hydrogenated amorphous silicon carbonitride (SiCN:H) with 39% H (modelled as Si36N22C28H54), reaction Si-N + HCl → Si-Cl + H-N of one molecule with one Si-N bond, at one 1.77 Å bond picked for a low transition state, with the attacked Si bonded to 1 H, 1 N and 2 C, and the leaving N to 1 H and 2 Si at angles of 114° and 121° to the bond
functional: PBE0-D3(BJ) on r2SCAN+rVV10 geometries
remark: the same calculation in r2SCAN+rVV10 missed its lab check on reaction energies; the glass is a bond-switching model
E(product) − E(empty glass) − E(free molecule): -1.68 eV

elementary step SiF₂I* → SiFI* + F* at the Ni/Si-terminated (111) surface of NiSi
functional: optB88-vdW//rev-vdW-DF2
remark: not checked against measurements; the surface itself rearranges; an adsorbate has partly split
reaction energy at infinite separation of the adsorbed species: -0.38 eV

reaction Ti(N(CH3)2)2(NH2)Cl2* → Ti(N(CH3)2)2(NH)Cl2* + H* on N/Ti-terminated TiN(100)
functional: optB88-vdW//rev-vdW-DF2
remark: the same calculation in rev-vdW-DF2 missed its lab check
activation energy from the adsorbed reactant: 1.22 eV

diamond cubic Si in Fd-3m, C on Si's site next to interstitial F, charge 0, spin 1/2, about Cs symmetry, nucleus: Si with 4 Si at 2.35 to 2.41 Å, 4.17 Å from the atom with the most spin, mean of 2 alike
functional: HSE06
remark: this charge is never the stable one; probably depends on the cell's size
Voronoi spin population of the atom: 0.004 electrons
s-projected spin magnetization within the atom's PAW sphere: 0.003 electrons

peroxide state of self-trapped holes (charge +2) in amorphous In-Ga oxide with cation ratio In:Ga = 3:1, charge +2, as a peroxide ion, with O bonded to Ga at 1.91 Å, In at 2.27 Å, and O bonded to In at 2.17 Å, In at 2.20 Å
functional: r2SCAN
remark: a learned potential made the glass
interatomic distance in the O–O bond: 1.480 Å
highest local vibrational mode frequency of the defect (harmonic, frozen host): 875 1/cm
mean Bader charge on those oxygen atoms: -0.70 e

(101)-oriented alpha-cristobalite SiO₂ with 4.9 Q3 Si-OH surface sites per nm², band of the antisymmetric Hf-Cl stretch of Cl bonded to Hf (mixed with the torsion of OH bonded to Si; one mode per cell) at the reacting site before the step O-HfCl3* + N2H4 → O-HfCl2(NHNH2)* + HCl (earlier: HfCl4 binds at O-H and loses Cl as HCl), slab model with a cell area of 1.6 nm²
functional: rev-vdW-DF2
remark: not checked against measurements; less sure, as it couples to atoms that were held
infrared intensity per cell for polarization perpendicular to the surface: 3.6 km/mol

V–Hg pair (neutral atoms, isolated), lowest potential curve found, separated-atom asymptote set to zero
functional: scalar-relativistic LDA
remark: not checked against measurements
interatomic potential at 1.3 Å: 46.63 eV
interatomic potential at 1.4 Å: 30.77 eV
interatomic potential at 1.5 Å: 20.23 eV
interatomic potential at 1.6 Å: 13.18 eV
interatomic potential at 1.8 Å: 5.262 eV
interatomic potential at 2 Å: 1.678 eV

surface step CH₃C(CH)(CH₃)NH₂* + O* → CH₃C(C)(CH₃)NH₂* + OH* on the (110) face of molybdenum
functional: harmonic transition-state theory on optB88-vdW//rev-vdW-DF2
remark: the same calculation in rev-vdW-DF2 missed its lab check on barriers
log10 of the forward rate constant in site⁻¹ s⁻¹ at 200 °C and unit coverages: -0.1
log10 of the forward rate constant in site⁻¹ s⁻¹ at 300 °C and unit coverages: 2.2
log10 of the forward rate constant in site⁻¹ s⁻¹ at 400 °C and unit coverages: 3.9
300 °C reverse rate constant per site at unit coverages, log10(k/s⁻¹): 7.6

diamond-cubic germanium, Si on a lattice site, neutral charge state
functional: r2SCAN
Si–Ge distance to the 4 nearest Ge neighbors: 2.42 Å
k_stretch(Si–Ge) for the 4 nearest Ge atoms: 7.0 eV/Å²

melt-quenched amorphous InGaZnO₄ (quench rate 3 K/ps), O atom (bonded to 3 Ga at 1.86 to 2.05 Å), quenched structure 5, no defects
functional: r2SCAN
remark: such values missed their lab check; a learned potential made the glass
electric quadrupole coupling constant C_Q of the O-17 nucleus: 3.41 MHz
electric field gradient asymmetry parameter: 0.62

atomic C adsorbed on Rh(111) precovered with 3.0 I per nm², 1.01 nm² cell
functional: rev-vdW-DF2
remark: this method missed its lab check on clean surfaces
formation energy w.r.t. CH₄(g) + H₂(g): 1.49 eV
weakening of adsorption relative to the clean surface (positive if weaker): 0.10 eV

bare bixbyite-type In₂O₃(111), reaction In* + 3 HCl(g) + THF(g) → In vacancy holding 3 H + InCl3(THF)(g) at a top In atom (originally bonded to 5 O), in-plane supercell area: 1.78 nm2
functional: HSE06-D3(BJ)//r2SCAN+rVV10
remark: not checked against measurements; the last uptake includes an O atom's return to its site
overall reaction energy, normalized per atom removed: -2.54 eV

H-covered AlN(000-1), reaction Mg(C5H5)2(g) + H* → MgC5H5* + C5H6(g) (exchange with a surface group; the molecule's C atom bonds to the surface group's H atom, and the rest of the molecule stays on the surface) at a surface N atom, H on three top atoms in four, 1.00 nm² cell
functional: ωB97M-V//r2SCAN+rVV10
remark: not checked against measurements; crowded by its periodic images; includes a rearrangement after desorption
overall kinetic barrier for reaction and desorption (largest cumulative climb between any state and a later one): 1.64 eV

the reaction AlH2F* → AlHF* + H* on Al-terminated γ-TiAl(110)
functional: rev-vdW-DF2
TS Al···H distance (bond cleavage): 2.13 Å
imaginary frequency of the transition state (magnitude, rigid slab): 388 1/cm
net Bader charge of the adsorbate at the transition state: -1.44 e
ZPE correction to the forward barrier: -0.07 eV

Os–Bi pair (neutral atoms, isolated), lowest state found, a positive value means Bi is the positive end of the dipole
functional: scalar-relativistic r2SCAN
dipole moment at a separation of 0.45 Å: -0.32 D
dipole moment at a separation of 0.5 Å: 1.81 D
dipole moment at a separation of 0.6 Å: 2.50 D
dipole moment at a separation of 0.7 Å: 3.54 D
dipole moment at a separation of 0.8 Å: 3.34 D
dipole moment at a separation of 0.9 Å: 2.98 D

monoclinic hafnium(IV) oxide in No. 14, O monovacancy complexed with a Ti-for-Hf substitution, charge -1, spin 1/2, on the O site with 3 Hf at a mean 2.08 Å, about C1 symmetry, nucleus: Ti with 6 O at 2.04 to 2.41 Å, part of the defect and with the most spin
functional: r2SCAN on HSE06 geometries
Voronoi spin population of the atom: 1.034 electrons